Q: What does rev-vdW-DF2 give for the CH3OH adsorbate on the Rh(111) slab with a pre-existing adlayer of 1.9 Cp rings/nm² (1.57 nm² cell) (remark: this method missed its lab check on clean surfaces; the clean surface's cell may differ in width; it binds differently on the clean surface)?
A: The weakening of adsorption relative to the clean surface (positive if weaker) is 0.12 eV.

Task: estimate the r2SCAN+rVV10 result for HBr adsorbed on zinc-blende ZnS(110), with one H2S for each top Zn, a third of them split into SH and H (coverage 0.82 per nm², intact) (remark: not checked against measurements; at best metastable, as a reacted form is lower in r2SCAN+rVV10).
Answer: E_slab+ads − E_slab − E_ads,free -0.41 eV

Task: estimate the r2SCAN on HSE06 geometries result for In(Hf) in hafnia in Pca21 (charge +1, spin 1, about C1 symmetry, nucleus: O with 3 Hf at 2.06 to 2.15 Å, 2.73 Å from the atom with the most spin) (remark: a lower, rearranged state exists; the electron may be partly the host's own).
Answer: C_Q(¹⁷O) 0.89 MHz and net unpaired spin inside the atomic Voronoi polyhedron 0.062 electrons

Q: What does r2SCAN ΔSCF give for an N atom (bonded to 4 Ti at 2.08 to 2.17 Å and 1 Al at 2.09 Å; bonded to the added Al; in the electrode's outer plane) at Al on Ti's site (0.3 Å outside the electrode's outer plane) in a stack of amorphous Ta2O5 between TiN(001) electrodes with 5.2 more O per nm² (remark: atoms' shifts narrowly missed their lab check; one small model of the interface)?
A: The N 1s binding energy shift with respect to the same atom without the defect is -0.17 eV.

Q: What does r2SCAN give for H(i)–C(B) in c-boron nitride (charge 0, C3v symmetry, atom: the defect's C, with 1 H and 3 N as neighbours)?
A: The largest eigenvalue of the on-site force-constant matrix (all other atoms held fixed) is 57.9 eV/Å², the second-largest eigenvalue of the single-atom Hessian (all other atoms frozen) is 42.1 eV/Å² and the lowest eigenvalue of the single-atom Hessian (all other atoms frozen) is 41.3 eV/Å².

Task: estimate the HSE06 result for v(O)–Sr(Hf) in HZO in Pc (an ordered alloy, in its lowest form at each charge) (remark: not checked against measurements).
Answer: minimum principal component of the elastic dipole tensor for q = 0 (positive = expansive) 9.6 eV, intermediate eigenvalue of the elastic dipole tensor in charge state 0 (positive for lattice expansion) 11.1 eV and highest principal component of the elastic dipole tensor, P_max (charge state 0, positive for expansion of the host) 16.3 eV

Q: What does r2SCAN give for an O atom (bonded to 2 Ga and 1 Zn; 3.02 Å from the defect) at an O vacancy holding one H (charge -1; as H on metal; the missing O was bonded to 3 Ga and 1 Zn; nearest metals Ga at 1.5 Å, Ga at 1.8 Å, Zn at 2.2 Å, Ga at 2.4 Å and Zn at 3.4 Å) in a-In–Ga–Zn–O with cation ratio In:Ga:Zn = 1:4:1 (remark: such values missed their lab check; a learned potential made the glass; it may ionize in a larger cell; metals trap two of the electrons, and in HSE06 such forms are almost never as stable as charge +1)?
A: The C_Q(¹⁷O) is 6.67 MHz and the asymmetry parameter of the nuclear quadrupole interaction is 0.42.

Task: estimate the TASK result for V_O–2H complex near the interface of a-HfO2 on a-SiO2 (5.5 Å into the amorphous SiO2 from interface 1) (remark: one site in one model; a metastable level in HSE06; the passivant doesn't stay bonded at the defect; its depth differs with its charge; the same calculation in HSE06 missed its lab check).
Answer: ε(+4/+3) − E_VBM, a-HfO2 1.63 eV and ε(+2/+1) − E_VBM, a-HfO2 4.17 eV

Task: estimate the LAK with a full core hole on r2SCAN geometries result for an O atom (neighbours In at 2.07 Å (which has 5 O), In at 2.07 Å (6 O), In at 2.26 Å (6 O), In at 2.48 Å (6 O); 2.74 Å from the defect) at an O vacancy (charge +2; the missing O was bonded to 1 In and 2 Zn; nearest metals In at 2.2 Å, Zn at 2.3 Å, Zn at 2.5 Å, In at 3.2 Å and In at 3.7 Å) in amorphous In-Zn mixed oxide with a molar In-to-Zn ratio of 5:1 (1 eV broadening, energy scale calibrated to ZnO's measured peak) (remark: not checked against measurements; a learned potential made the glass).
Answer: absolute height of the 1st of 3 peaks in the oxygen K-edge absorption spectrum 0.89 Mb, O K-edge XANES peak height (absolute cross section, 2nd of 3 peaks) 0.84 Mb and absolute height of the 3rd of 3 oxygen K-edge absorption peaks 0.36 Mb

Task: estimate the RPBE on r2SCAN geometries result for Fe migration by the vacancy mechanism in MoC in P-6m2 (on Mo's site, paired with a vacancy of Mo).
Answer: magnetic moment of the iron atom in the minimum-energy configuration 0 Bohr magnetons

Q: What does ωB97M-V//ωB97X-D3(BJ) give for the gas-phase protolysis Pt(acac)2 + CH3CH(CH3)OH → Pt(CH3CH(CH3)O)(acac) + Hacac (Hacac: acetylacetone (enol), acac: acetylacetonate) (remark: this method missed its lab check on transition metals' reaction enthalpies; a species has a lower, rearranged form)?
A: The ΔH_rxn at 298 K is 156.1 kJ/mol, the Gibbs free energy of reaction at 100 °C and 1 bar is 148.9 kJ/mol, the Gibbs free energy of reaction at 200 °C and 1 bar is 146.9 kJ/mol, the Gibbs free energy of reaction at 300 °C and 1 bar is 145.0 kJ/mol and the Gibbs free energy of reaction at 400 °C and 1 bar is 143.2 kJ/mol.

Task: estimate the r2SCAN+rVV10 result for the reaction Ga-O-H* + Sn(NMe2)4 → Ga-O-Sn(NMe2)3* + HNMe2 (next cycle's ligand exchange; following O-H* + GaMe3 → O-GaMe2* + CH4 and then O-GaMe2* + H2O → O-GaMe(OH)* + CH4 and then O-GaMe(OH)* + H2O → O-Ga(OH)2* + CH4; the grafted Ga is bonded to one O and one OH of the surface) on α-cristobalite SiO2(101) surface with 4.9 single silanol groups/nm² (1.63 nm² cell) (remark: not checked against measurements; the starting surface has a lower form).
Answer: E(separated products) − E(separated reactants) -1.46 eV, reaction energy from isolated reactants to adsorbed products (before desorption) -2.73 eV and energy cost of releasing the product molecule from the surface into the gas phase 1.27 eV

Q: What does r2SCAN on PBEsol geometries give for Al randomly substituted for Co in cobalt aluminide in Pm-3m (11.8 per 100 lattice sites, or 24% of the Co sites, begun with parallel moments) (remark: this functional tends to overestimate metals' moments)?
A: The electronic density of states at the Fermi energy, N(E_F) is 0.32 states/(eV atom).

Task: estimate the LAK on r2SCAN geometries result for a Ga atom (bonded to 5 O; 3.23 Å from the defect) at interstitial H (charge -1; as H on metal; nearest metals Ga at 1.6 Å, Ga at 1.7 Å, Ga at 2.8 Å, Ga at 3.0 Å and Ga at 3.1 Å) in amorphous Ga-Zn oxide (Ga:Zn = 5:1) (remark: such values missed their lab check; a learned potential made the glass; usually not the lowest form at this charge).
Answer: gallium-71 quadrupolar coupling C_Q 14.9 MHz

Q: What does r2SCAN+rVV10 give for the etch step CH3Cl(g) → CH3 (on 1 Ti) + Cl (on 1 Ti) (CH3Cl breaking its C-Cl bond) on adsorbate-free TiN(100) (1.16 nm² cell) (remark: its electronic state is in doubt)?
A: The r(Cl-C) at the TS, bond broken is 2.17 Å and the lower bound on the barrier's imaginary frequency along the reaction coordinate at the transition state is 430 cm^-1.

Task: estimate the HSE06 on r2SCAN geometries result for an O atom (bonded to 4 In; 3.98 Å from the defect) at an O vacancy holding one H (charge +1; as H on metal; the missing O was bonded to 4 In; nearest metals In at 2.1 Å, In at 2.1 Å, In at 2.4 Å, In at 2.5 Å and In at 3.5 Å) in amorphous In2O3 (remark: such values missed their lab check; a learned potential made the glass).
Answer: C_Q(¹⁷O) -2.25 MHz

Task: estimate the HISS result for interstitial O near the interface of amorphous HfO2 on monolayer MoS2 (5.5 Å into the amorphous HfO2 from interface 1, bonded to 1 Hf + 1 O at charge +1, bonded to 3 Hf at charge -2) (remark: one site in one model; a metastable level in HSE06; includes a wider rearrangement of the stack; the defect moves or rebonds away from this site; its depth differs with its charge; the same calculation in HSE06 missed its lab check).
Answer: E_t − E_V (0/-1, ML MoS2) 1.49 eV and E_t − E_V (-1/-2, ML MoS2) 0.99 eV

Task: estimate the TASK result for Si-on-Hf substitution near the interface between an orthorhombic Hf0.5Zr0.5O2(100) overlayer and amorphous SiO2 (0.1 Å into the amorphous SiO2 from interface 1, at a site bonded to 6 O) (remark: one site in one model; includes a wider rearrangement of the stack; not converged with the cell's size; the same calculation in HSE06 missed its lab check).
Answer: effective U for charge state -1 -1.37 eV

Task: estimate the HSE06 result for Pb(Zr) in zircon-type ZrSiO4 (remark: a further charge may be stable).
Answer: minimum stable charge q_min -2 e

Q: What does HSE06-D3(BJ)//r2SCAN+rVV10 give for the reaction Si3H8(g) → Si3H7* + H* (dissociative adsorption; Si3H7 goes to the Ge rest atom and H to the Ge adatom) at an adatom and the nearest rest atom (bare Ge and bare Ge) on clean Ge(111)-2×2 with adatoms (1.66 nm² cell) (remark: r2SCAN+rVV10 missed its lab check on barriers)?
A: The activation barrier from the adsorbed state is 0.56 eV, the transition state energy with respect to the isolated reactants is -0.15 eV, the backward reaction barrier is 1.43 eV and the overall energy barrier (largest rise from any state to a later one) is 0.56 eV.

Task: estimate the DD-r2SCAN result for H(i)–Zn(Al) in aluminum nitride (net spin 0 μB at charge 0 and 1 μB at charge -1, in a metastable form at charge 0) (remark: one charge is never the lowest (negative U); one vibration describes it poorly; from an extrapolated curve; such values missed their lab check).
Answer: Huang–Rhys factor on the q = -1 potential energy surface, starting from the q = 0 structure 89

Task: estimate the HSE06 on r2SCAN geometries result for a Zn atom (bonded to 4 O; 3.49 Å from the defect) at an O vacancy (charge +2; the missing O was bonded to 2 In and 1 Zn; nearest metals In at 2.4 Å, In at 2.4 Å, Zn at 2.7 Å, Zn at 3.0 Å and Zn at 3.4 Å) in amorphous In-Zn mixed oxide with a molar In-to-Zn ratio of 1:3 (remark: such values missed their lab check; a learned potential made the glass).
Answer: C_Q(⁶⁷Zn) -23.1 MHz

Task: estimate the r2SCAN result for an O atom (bonded to 1 Ga and 2 Zn; 3.13 Å from the defect) at an O vacancy (charge 0; the missing O was bonded to 2 Ga and 1 Zn; nearest metals Ga at 1.5 Å, Ga at 1.6 Å, Zn at 1.6 Å, Zn at 3.7 Å and Ga at 3.8 Å) in amorphous Ga-Zn mixed oxide with a molar Ga-to-Zn ratio of 2:1 (remark: such values missed their lab check; a learned potential made the glass; the sign means little, as η is near 1).
Answer: C_Q(¹⁷O) -5.16 MHz and asymmetry parameter of the nuclear quadrupole interaction 0.94

Q: What does rev-vdW-DF2 give for an ordered monolayer of the carboxylic acid C12H22O2 (R-COOH → RCOO* + H*, R = undec-10-enyl, H* on a surface anion) on bare anatase TiO2(101) slab (2.58 molecules per nm², 1 per cell) (remark: this kind of calculation missed its lab check; such changes were mostly too negative)?
A: The coating-induced work function change Δφ from the vacuum level shift under flat-band conditions is -1.28 eV.

Q: What does DD-PBE0 on HSE06 geometries give for Nb on Ga's site in wurtzite GaN in P63mc (charge 0, spin 1, about C3v symmetry, nucleus: N with 3 Ga at 1.93 to 1.94 Å and 1 Nb at 2.07 Å, 2.07 Å from the atom with the most spin, mean of 3 alike)?
A: The isotropic ¹⁴N hfcc is -2.41 MHz, the ¹⁴N anisotropic hyperfine constant b (A∥ = a + 2b) is 0.65 MHz, the ¹⁴N nuclear quadrupole coupling constant is -1.50 MHz and the net unpaired spin inside the atomic Voronoi polyhedron is 0.062 electrons.

Q: What does TASK give for In-on-Hf substitutional defect near the amorphous HfO2/amorphous InGaZnO4 heterointerface (0.4 Å into the amorphous HfO2 from interface 1, at a site bonded to 6 O) (remark: one site in one model; a metastable level in HSE06; not converged with the cell's size; the same calculation in HSE06 missed its lab check)?
A: The ε(0/-1) − E_VBM, a-InGaZnO4 is 0.64 eV.

Task: estimate the PBEsol on HSE06 geometries result for v(O)–Hf(Al) in sapphire (aluminum oxide) (charge -2, spin 1/2, about C1 symmetry, nucleus: Al with 6 O at 1.79 to 2.00 Å, 3.0 Å from the atom with the most spin) (remark: the sign means little, as η is near 1).
Answer: ²⁷Al nuclear quadrupole coupling constant (NQCC) -3.96 MHz

Task: estimate the r2SCAN with semicore states result for a Ga atom (bonded to 4 O at 1.87 to 1.91 Å) in amorphous In-Ga mixed oxide with a molar In-to-Ga ratio of 1:2 (defect-free, quenched sample 5) (remark: such values missed their lab check; a learned potential made the glass).
Answer: gallium-71 quadrupolar coupling C_Q 13.1 MHz

Task: estimate the r2SCAN+rVV10//rev-vdW-DF2 result for MoF6 adsorbed on the Si-terminated Mo3Si(110) surface pre-covered by 17.7 Mo nm⁻² (1.35 nm² cell) (remark: the same calculation in rev-vdW-DF2 missed its lab check on clean surfaces; it may split as it lands).
Answer: chemisorption or physisorption energy (negative if bound) -6.48 eV

Q: What does r2SCAN give for an O atom (bonded to 1 In, 1 Ga and 2 Zn; 3.35 Å from the defect) at interstitial H (charge -1; as a hydroxyl; nearest metals Zn at 2.4 Å, Ga at 2.4 Å, Ga at 2.5 Å, Ga at 2.7 Å and In at 2.9 Å) in a-In–Ga–Zn–O with cation ratio In:Ga:Zn = 3:2:1 (remark: such values missed their lab check; a learned potential made the glass; metals trap two of the electrons, and in HSE06 such forms are almost never as stable as charge +1; includes a lasting rearrangement of the glass)?
A: The C_Q(¹⁷O) is 2.90 MHz and the asymmetry parameter of the nuclear quadrupole interaction is 0.58.

Task: estimate the HSE06 on r2SCAN geometries result for an O atom (bonded to 2 In and 2 Ga; to 1 In and 2 Ga without the defect; 3.37 Å from the defect) at an O vacancy (charge +2; the missing O was bonded to 1 In and 2 Ga; nearest metals Ga at 1.9 Å, In at 2.0 Å, Ga at 2.2 Å, In at 2.9 Å and Ga at 3.6 Å) in amorphous In-Ga-Zn oxide (In:Ga:Zn = 2:3:1) (remark: such values missed their lab check; a learned potential made the glass; includes a lasting rearrangement of the glass).
Answer: C_Q(¹⁷O) -2.76 MHz

Q: What does PBE0-D3(BJ)/SMD//B3LYP-D4 give for aqueous-phase Ge-O bond scission by HCl in the SiGe oxide model cluster Ge(OH)F2-OSiH3 (3 further explicit waters, etchant at 1 mol/L, its parts already together, associative path) (remark: this method missed its lab check; another path, with a much lower barrier, may be taken instead)?
A: The largest free energy barrier at 25 °C measured from the reactants or any preceding minimum is 33.5 kJ/mol and the common logarithm of the transition-state theory (TST) rate per bond per second with 1 molar pre-associated etchant at 25 °C is 6.9.